Simulation summary

| Formula | Case | Functional | Mean NN distance [Å] | Height difference Δz between the highest and lowest atoms [Å] | Nearest-neighbour separation between a substitutional atom and the host film [Å] |
|---|---|---|---|---|---|
| ordered Hf0.5Ti0.5Si | (010) slab, about 10 Å thick (on the ordered crystal's own axes), with Zr for the outermost Hf | PBE | 2.519 | 9.313 | 2.594 |